{"formula": "Ba2ZnMoO6", "sg": "Fm-3m", "xc": "r2SCAN+U", "compression modulus [GPa]": 141}
{"formula": "SrLaY3Ge3O13", "sg": "P63", "xc": "DFT-r2SCAN", "mass per unit volume [g/cm³]": 5.37, "energy above the lowest-energy combination of other phases [meV per atom]": 27, "cohesive energy [eV atom⁻¹]": 6.17}
{"formula": "rhombohedral La1 Pb2 S1 Se4 Sn1 Tl1", "sg": "R3m", "case": "element: Sn", "xc": "r2SCAN, calibrated", "tin-119 chemical isomer shift [mm/s]": 3.77}
{"formula": "rhombohedral Br1 Cl1 Na2 Rb2 Sb2 Sn2", "sg": "R3m", "xc": "DFT-r2SCAN", "mass per unit volume [g/cm³]": 4.01, "energy above the lowest-energy combination of other phases [meV per atom]": 33, "cohesive energy [eV atom⁻¹]": 2.80}
{"formula": "monoclinic Ac1 Na1 O2", "sg": "P21/c", "xc": "DFT-HSE06", "computed smallest valence-to-conduction band separation at the same k-point [eV]": 4.71, "computed E_g^SOC [eV]": 4.62}
{"formula": "InSCl", "sg": "Pbca", "xc": "DFT-HSE06", "V/N [Å³ per atom]": 31.3}
{"formula": "trigonal MgBr2 (magnesium dibromide)", "sg": "P-3m1", "case": "temperature: 300", "xc": "Boltzmann equation in r2SCAN+rVV10", "average lattice thermal conductivity at 300 K from the Boltzmann transport equation with r2SCAN [W/m·K]": 4.45, "minimum over directions of the lattice thermal conductivity κ_l at 300 K from r2SCAN Boltzmann transport [W/m·K]": 0.95, "κ_lat anisotropy (most conductive over least conductive direction) at T = 300 K in r2SCAN with a dispersion correction": 6.5, "mean fractional phonon linewidth ⟨Γ/ω⟩ at T = 300 K from vdW-corrected r²SCAN [%]": 4.2, "wave-like tunneling fraction of the lattice thermal conductivity at 300 K from the Boltzmann transport equation with r2SCAN [%]": 2.00}
{"formula": "monoclinic Cl6 Rb1 V1", "sg": "C2/c", "xc": "r2SCAN+rVV10", "V/N [Å³ per atom]": 24.8}
{"formula": "RbErMgBr6", "sg": "P312", "xc": "HSE06, on the structure from r2SCAN+rVV10", "ε_∞ (HSE06)": 2.66}
{"formula": "cubic Bi1 Li1 Nb1 Tc1", "sg": "F-43m", "xc": "DFT-HSE06", "computed E_g [eV]": 0.71}
{"formula": "orthorhombic Hf1 O4 Pt1", "sg": "Cmmm", "case": "temperature: 300", "xc": "Boltzmann equation in PET-MAD, on a structure that the potential relaxed and DFT didn't", "direction-averaged lattice thermal conductivity at 300 K from the phonon BTE with a machine-learning interatomic potential [W/m·K]": 40.66, "BTE-calculated κ_latt in the direction of easiest heat flow at 300 K (ML interatomic potential) [W/m·K]": 62.10, "lattice thermal conductivity along the least conductive direction at 300 K (BTE, machine-learned potential) [W/m·K]": 25.68, "κ_L,max/κ_L,min at 300 K (MLIP, BTE)": 2.42, "average isotopically pure lattice thermal conductivity at 300 K (BTE, machine-learning potential) [W/m·K]": 41.03, "average phonon linewidth as a percentage of frequency at 300 K from a BTE calculation with a machine learning potential (MLP) [%]": 0.80}
{"formula": "monoclinic As3 P1 Sn2 Zn2", "sg": "C2", "case": "(110) slab", "xc": "r2SCAN+rVV10", "remark": "may be polar", "surface energy per unit area [J m-2]": 0.96}
{"formula": "orthorhombic Ga10 Li1 Mg1 O16", "sg": "C2221", "xc": "r2SCAN, from the Fermi surface", "average Drude plasma frequency [eV]": 2.63}
{"formula": "CdAlSiAs3", "sg": "P21", "xc": "HSEsol", "V/N [Å³ per atom]": 23.0}
{"formula": "orthorhombic Bi1 Pd1 Pr4 Se3", "sg": "Amm2", "xc": "r2SCAN+rVV10", "V/N [Å³ per atom]": 27.4}
{"formula": "trigonal B4 Ga1 N5", "sg": "P3", "xc": "HISS", "computed HISS band gap [eV]": 3.80, "computed excess of the smallest direct bandgap over the fundamental bandgap at the HISS level [eV]": 0.00}
{"formula": "Hg2Ni3TeO8", "sg": "P4332", "case": "temperature: 300, mass of: Hg, mass: 112.4", "xc": "Boltzmann equation in PET-OMat, on a structure that the potential relaxed and DFT didn't, with Hg's mass set to 112.4", "remark": "without scattering by spins", "direction-averaged lattice thermal conductivity κ_lat at 300 K from the phonon BTE with a machine learning potential and one element's atomic mass altered [W/m·K]": 1.30, "maximum directional κ_lat at T = 300 K from the phonon BTE with an ML potential and an artificial mass for one element [W/m·K]": 1.30, "lattice thermal conductivity along the least conductive direction at 300 K (BTE, machine-learned potential, atomic mass of one element changed) [W/m·K]": 1.30, "ratio of maximum to minimum directional lattice thermal conductivity at 300 K from the Boltzmann transport equation with a machine learning potential and a modified atomic mass for one element": 1.00, "average isotopically pure lattice thermal conductivity at 300 K (BTE, machine-learning potential, atomic mass of one element changed) [W/m·K]": 1.31, "lattice thermal conductivity along the a axis at 300 K from the Boltzmann transport equation using a machine learning interatomic potential, with the mass of one element altered [W/m·K]": 1.30}
{"formula": "rhombohedral F6 O6 Pb6 Te1", "sg": "R-3", "xc": "DFT-r2SCAN", "V/N [Å³ per atom]": 17.0}
{"formula": "tetragonal Au3 Mg6 Sn1", "sg": "P4/mmm", "case": "(001) slab", "xc": "DFT-PBEsol", "surface energy per unit area [J m-2]": 0.68}
{"formula": "Cs3CuSn4", "sg": "Pmmn", "case": "temperature: 300", "xc": "DFT-r2SCAN", "c-axis phonon thermal conductivity κ_ph at T = 300 K (Boltzmann transport equation, r²SCAN meta-GGA) [W/m·K]": 0.69}
{"formula": "orthorhombic As2 Ga3 Ge1 Sb1", "sg": "Pmn21", "xc": "DFT-HSE06", "computed E_g [eV]": 0.51}
{"formula": "Fe2Ni", "sg": "I4/mmm", "case": "(213) surface", "xc": "DFT-r2SCAN", "surface energy per unit area [J m-2]": 2.35}
{"formula": "half-Heusler ZrPtSn", "xc": "DFT-HSE06", "computed smallest valence-to-conduction band separation at the same k-point [eV]": 2.15}
{"formula": "Na2AlNbO5", "sg": "Cc", "xc": "DFT-HSE06", "computed smallest valence-to-conduction band separation at the same k-point [eV]": 4.28}
{"formula": "trigonal ordered InAs0.5P0.5", "sg": "P3m1", "case": "temperature: 300", "xc": "r2SCAN+rVV10", "c-axis phonon thermal conductivity κ_ph at T = 300 K (Boltzmann transport equation, r²SCAN meta-GGA) [W/m·K]": 33.36}
{"formula": "Nb3Sb2Te5", "sg": "I-43m", "xc": "DFT-r2SCAN", "V/N [Å³ per atom]": 24.2}
{"formula": "monoclinic Bi1 Cd2 I4 Sb1", "sg": "P2/m", "case": "temperature: 600, bands: hse06, carriers: electrons, doping: 19", "xc": "AMSET without the carriers' screening of phonons (r2SCAN's bands fitted to HSE06's, with spin-orbit coupling)", "n-type carrier mobility at 600 K computed with AMSET [cm²/(V s)]": 17, "electron drift mobility along the second-best axis at T = 600 K from AMSET [cm²/(V s)]": 20, "relative contribution of polar optical phonons to electron scattering in the pure crystal at 600 K [%]": 93, "electron POP scattering rate at 600 K (undoped crystal) [per ps]": 181.0, "electron drift mobility μ computed using AMSET at a carrier density of 10¹⁹ cm⁻³ and 600 K [cm²/(V s)]": 15, "σ (AMSET, n_e = 10¹⁹ cm⁻³, T = 600 K) [S/cm]": 23}
{"formula": "Sc4Si3Se", "sg": "Cmcm", "xc": "DFT-r2SCAN", "mass per unit volume [g/cm³]": 3.82, "energy above the lowest-energy combination of other phases [meV per atom]": 4, "cohesive energy [eV atom⁻¹]": 5.20, "total DOS at the Fermi energy [per eV per atom]": 0.50}
{"formula": "MoZn7", "sg": "Fm-3m", "xc": "DFT-r2SCAN", "formation enthalpy [eV atom⁻¹]": -0.01}
{"formula": "tetragonal Al1 Fe4 Ga1 Ta2", "sg": "P4/mmm", "xc": "DFT-r2SCAN", "mass per unit volume [g/cm³]": 11.26, "energy above the lowest-energy combination of other phases [meV per atom]": 31, "cohesive energy [eV atom⁻¹]": 5.33}
{"formula": "monoclinic Mo1 Nb2 O8", "sg": "P21", "xc": "r2SCAN+rVV10", "mass per unit volume [g/cm³]": 5.14, "energy above the lowest-energy combination of other phases [meV per atom]": 12, "cohesive energy [eV atom⁻¹]": 6.46}
{"formula": "V2BS", "sg": "P63/mmc", "case": "spin-orbit: if heavy", "xc": "phonons alone in r2SCAN, at 300 K", "intrinsic (phonon-limited) resistivity ρ_e-ph at T = 300 K (r²SCAN plus SOC correction, if any) [μΩ cm]": 21.90, "r2SCAN electron mean free path at 300 K, including any spin-orbit correction [nm]": 5.5}